Calculated properties

[HSE06 hybrid DFT] orthorhombic WMo₃C₄ in Pmn2₁, orthorhombic, (100) facet, film 5.8 angstroms in thickness (remark: doubtful: it includes the strain energy of another functional's geometry): surface energy per unit area = 3.88 J m⁻²